Simulation summary

* amorphous In-Zn-O with In:Zn = 1:3, O atom (bonded to 4 Zn; 2.66 Å from the defect) at an O vacancy with one H 2.5 Å away (charge -1; as H on metal; the missing O was bonded to 1 In and 3 Zn; the metals nearest to the vacant site are Zn at 1.5 Å, Zn at 1.7 Å, In at 2.1 Å, Zn at 2.1 Å and Zn at 3.1 Å): r2SCAN meta-GGA (remark: such values missed their lab check; a learned potential made the glass; it may ionize in a larger cell; metals trap two of the electrons, and in HSE06 such forms are almost never as stable as charge +1) ¹⁷O quadrupole coupling constant (C_Q) -1.26 MHz, asymmetry η$_Q$ of the quadrupole coupling tensor 0.82
* amorphous Ga-Zn-O with Ga:Zn = 5:1, Ga atom (with a share of the trapped electrons; neighbours O at 1.90, 1.91, 1.97 and 2.34 Å; nearest metal Ga at 2.65 Å; 1.53 Å from the defect) at an O vacancy (charge 0; the missing O was bonded to 3 Ga; nearest metals Ga at 1.5 Å, Ga at 1.6 Å, Ga at 2.2 Å, Ga at 3.1 Å and Zn at 3.5 Å): HSE06 on r²SCAN geometries (remark: such values missed their lab check; a learned potential made the glass) ⁷¹Ga quadrupolar coupling constant C_Q 20.4 MHz, asymmetry η$_Q$ of the quadrupole coupling tensor 0.56
* monoclinic ZrO2 (P21/c), N on O's site next to Ta on Zr's site, charge -1, spin 1/2, on the O site with 4 Zr at a mean 2.21 Å, about C1 symmetry, nucleus: Ta with 6 O at 2.06 to 2.26 Å and 1 N at 2.11 Å, part of the defect and with the most spin: PBEsol on HSE06 geometries (remark: transition-metal guests' couplings missed their lab check; much of the isotropic part may be the PAW potential's error; the PAW potential made test molecules' isotropic parts too large; the orbital term is left out, and may be large; the isotropic part lacks core polarization) A$_{iso}$(¹⁸¹Ta) -178 MHz
* the gas-phase ligand exchange CuCl + Si(CH3)3(N(CH3)2) → Cu(N(CH3)2) + SiCl(CH3)3: PW6B95-D3(BJ)//ωB97X-D3(BJ) (remark: not checked against measurements) reaction enthalpy ΔH$_r$ (298 K) 89.3 kJ/mol
* an O vacancy with 2 N in place of 2 O beside it near the interface of HfO2 on Si(001), 0.3 Å into the amorphous HfO2 from interface 1, the upper (001) face of Si against HfO2: r2SCAN meta-GGA (remark: one site in one model; the defect moves or rebonds away from this site; a nearby site is lower; includes a wider rearrangement of the stack; not checked against measurements) passivation energy relative to molecular N$_2$ and O$_2$, E$_F$ at Si mid-gap, negative when exothermic 4.31 eV
* the reaction Mo(cyclo[CCHCHCHCH])(CO)2(NO)* → Mo(CO)2(NO)* + cyclo[CCHCHCHCH]* on Mo(110): harmonic transition-state theory on RPBE//rev-vdW-DF2 (remark: a ligand is bound by another atom than usual; an adsorbate's ring lies on the surface, and has nearly left its metal; the barrier may be far too high, as the path may not begin at the reactant's lowest pose) 200 °C forward rate constant, log10(k/s⁻¹) 1.0, 300 °C forward rate constant, log10(k/s⁻¹) 3.1, 400 °C forward rate constant, log10(k/s⁻¹) 4.6
* amorphous In-Ga-Zn-O (In:Ga:Zn = 3:2:1), O atom (bonded to 3 In and 1 Ga; 2.82 Å from the defect) at interstitial H (charge -1; as H on metal; nearest metals Ga at 1.5 Å, In at 2.3 Å, Ga at 3.4 Å, Ga at 3.7 Å and Zn at 3.8 Å): r2SCAN meta-GGA (remark: not checked against measurements; a learned potential made the glass; usually not the lowest form at this charge; includes a lasting rearrangement of the glass; without the cell's charged background, about 0.2 eV higher per unit of positive charge; with the core hole its sign may differ) O 1s binding energy shift in the initial-state approximation, relative to the O mean in the pristine film -0.11 eV, O 1s BE shift (initial state only, same atom, defective minus pristine) 0.00 eV
* amorphous In-Ga-Zn-O (In:Ga:Zn = 1:1:2), H atom (neighbours Zn at 1.68 Å (which has 3 O), Zn at 1.74 Å (4 O), In at 2.29 Å (4 O); nearest O at 2.74 and 2.88 Å) at an O vacancy holding two H (charge +2; as one H on metal and a hydroxyl; the missing O was bonded to 1 In, 1 Ga and 2 Zn; nearest metals Zn at 2.0 Å, Zn at 2.0 Å, In at 2.2 Å, Ga at 2.4 Å and Zn at 3.4 Å): LAK on r²SCAN geometries (remark: such values missed their lab check, which had only other elements; a learned potential made the glass) ²H quadrupole coupling constant C_Q -0.042 MHz, asymmetry η$_Q$ of the quadrupole coupling tensor 0.64
* cation-codoped polar orthorhombic Hf$_{0.5}$Zr$_{0.5}$O$_2$ containing Sc (12.5% of cation sites) and W (6.25% of cation sites), stress-free, one quasi-random Hf13Zr13Sc4W2O64 cell: r²SCAN+rVV10 orientationally averaged static dielectric constant, clamped cell 24.2, static dielectric tensor component ε$_{11}$ at fixed strain, with 1 along the long axis a 20.4, ε$_b$ at fixed strain (static) 26.3, ε$_{33}$^S (static, polar axis c) 25.7
* theta-alumina, diffusion of interstitial iron, path: the lowest for long-range travel along one line, charge +3: r2SCAN meta-GGA (remark: not checked against measurements) diffusion energy barrier 0.64 eV
* Co(CH$_2$CCH$_2$)(CO)$_3$* dissociation into Co(CH$_2$CCH$_2$)(CO)$_2$* and CO* on Co(0001): harmonic transition-state theory on rev-vdW-DF2 (remark: this method missed its lab check on barriers; a ligand is bound by another atom than usual) 200 °C forward rate constant, log10(k/s⁻¹) 11.8, 300 °C forward rate constant, log10(k/s⁻¹) 12.1, 400 °C forward rate constant, log10(k/s⁻¹) 12.3
* cyclic surface species cyclo[C(CH$_2$CH$_3$)(SiI$_3$)CHCHCHCH] on the mixed cobalt/silicon-terminated CoSi$_2$(110) face: r²SCAN+rVV10//rev-vdW-DF2 (remark: the same calculation in rev-vdW-DF2 missed its lab check) chemisorption or physisorption energy (negative if bound) -1.30 eV, formation energy with CH$_4$(g), SiH$_4$(g), HI(g) and H$_2$(g) as reference species 4.56 eV
* HfH(NH2)CpCl adsorbed on Hf/N-terminated HfN(100): r²SCAN+rVV10//rev-vdW-DF2 (remark: the same calculation in rev-vdW-DF2 missed its lab check) formation energy relative to Hf(s), CH$_4$(g), HCl(g), NH$_3$(g) and H$_2$(g) -0.96 eV
* slab of Si(111) whose top-layer atoms are each capped with one Br, etch step (*Si)3SiBr + H2O(g) → (*Si)3Si(OH) + HBr(g) (H2O replacing Br), 1.15 nm² cell: HSE06-D3(BJ)//r²SCAN+rVV10 with a CCSD(T) cluster correction (remark: not checked against measurements) energy change on adsorption of the intact reactant (negative if bound) -0.14 eV, ΔE (separated reactants → separated products) 0.18 eV, reaction energy ΔE$_r$ (free reactants to adsorbed products, desorption excluded) -0.13 eV, energy required to desorb the volatile reaction product 0.31 eV
* α-gallium nitride, pair made of indium incorporated on the gallium sublattice and manganese incorporated on the gallium sublattice, charge +1, spin 3/2, about C1 symmetry, nucleus: Mn with 4 N at 1.86 to 1.93 Å, part of the defect and with the most spin: HSE06 hybrid DFT (remark: not checked against measurements) ⁵⁵Mn quadrupole coupling constant C$_Q$ -57.9 MHz, asymmetry of the EFG tensor 0.77
* dissociation of adsorbed Ru(CH$_3$NC(CH$_3$)NCH$_2$) into adsorbed Ru and adsorbed CH$_3$NC(CH$_3$)NCH$_2$ on Al/Ru-terminated RuAl(110): harmonic transition-state theory on r²SCAN+rVV10//rev-vdW-DF2 (remark: the same calculation in rev-vdW-DF2 missed its lab check on barriers; the saddle has no imaginary mode on a rigid slab; the slab's lower magnetic state isn't used) 200 °C forward rate constant, log10(k/s⁻¹) 2.6, 300 °C forward rate constant, log10(k/s⁻¹) 4.3, 400 °C forward rate constant, log10(k/s⁻¹) 5.4, 300 °C reverse rate constant per site at unit coverages, log10(k/s⁻¹) 5.0
* germanium (Fd-3m, No. 227), O interstitial at the 90° Shockley partial dislocation, Burgers vector 1/6⟨112⟩, line along ⟨110⟩, glide plane (111), core structure: glide set, with the single-period reconstruction, one defect per 16.1 Å of line: HSE06 on r²SCAN geometries (remark: the same calculation in r2SCAN missed its lab check in Si; an electronic state is unsure) binding energy to the dislocation (positive = attractive) at a Fermi level 0.04 eV above the VBM 0.91 eV, binding energy to the dislocation (positive = attractive) at a Fermi level 0.61 eV above the VBM 0.91 eV
* transition state of the gas-phase abstraction Pt(acac)2 + O → Pt(CH3C(O)CHC(CH2)O)(acac) + OH, triplet path; acac: acetylacetonate: ωB97X-D3(BJ) imaginary frequency ν‡ (absolute value) 1594 1/cm, Hirshfeld fragment charge (first reactant) 0.13 e, fragment spin population of reactant 1 0.52
* a-Al$_2$O$_3$ on a-SiO$_2$, O atom (bonded to 4 Al at 1.82 to 2.04 Å; 4.3 Å from the defect's centre; 5.4 Å into the amorphous Al2O3 from the interface) at an O vacancy (charge +2; 3.7 Å into the amorphous Al2O3 from the interface) in a stack: PBEsol ΔSCF on HSE06 geometries (remark: atoms' shifts narrowly missed their lab check; one small model of the interface; includes a wider rearrangement of the stack) O 1s BE shift (reference: mean peak position inside the amorphous Al$_2$O$_3$, defect absent) 1.18 eV, initial-state part of ΔE$_B$(O 1s) w.r.t. the mean E$_B$ of interior sites in amorphous Al$_2$O$_3$ with the defect absent 1.27 eV, screening contribution to the O 1s binding-energy shift with respect to the average inside the a-Al$_2$O$_3$ without the defect -0.09 eV
* pair of neutral Re and Tl atoms in vacuum, lowest electronic state found, spin-unrestricted: scalar-relativistic r²SCAN (remark: spin-contaminated, so the true ground state's may differ) net number of unpaired electrons at 1.4 Å 2, net number of unpaired electrons at 1.6 Å 2, net number of unpaired electrons at 1.8 Å 2, net number of unpaired electrons at 2.2 Å 4, net number of unpaired electrons at 2.6 Å 4
* vapor-phase conversion of RuCl₄ and SiH₂Cl₂ into RuHCl₃ and SiHCl₃ by exchange of ligands: ωB97X-D3(BJ) Si–H interatomic distance for the bond undergoing reaction in the second reactant 1.47 Å, Mayer bond order in reactant 2 of the Si–H bond involved in the reaction 0.94, Hirshfeld charge of the silicon atom in the second reactant 0.35 e
* hexagonal 2H-MoTe$_2$ (P63/mmc) with Mo sites 4.17% occupied by Nb (5.4×10²⁰ dopants/cm³), bulk layered crystal, periodic array of neutral dopants, at the undoped r2SCAN+rVV10 lattice, no spin-orbit coupling: TASK on r²SCAN+rVV10 geometries (remark: the same calculation in HSE06 missed its lab check) calculated hole-induced band gap change in the pristine host (jellium model, equal carrier density) 0.003 eV
* amorphous Ga-Zn-O with Ga:Zn = 1:1, O atom (neighbours Ga at 1.92 Å (which has 4 O), Ga at 1.94 Å (4 O), Ga at 2.02 Å (4 O), Zn at 2.05 Å (4 O); 3.96 Å from the defect) at an O vacancy (charge +2; the missing O was bonded to 2 Ga and 1 Zn; nearest metals Ga at 2.0 Å, Ga at 2.1 Å, Zn at 2.5 Å, Ga at 3.3 Å and Ga at 3.4 Å): HSE06 ΔSCF on r²SCAN geometries (remark: not checked against measurements; a learned potential made the glass; without the cell's charged background, about 0.2 eV higher per unit of positive charge) O 1s chemical shift in binding energy, referenced to the average of all O sites in the defect-free film 1.06 eV
* gaseous SeH(OSiMe3), name: hydrido(trimethylsiloxo)selenium: binary-encounter-Bethe (BEB) theory on Hartree-Fock orbitals with an ωB97M-V threshold (remark: this method missed its lab check) total electron ionization (EI) cross-section maximum 17.1 Å²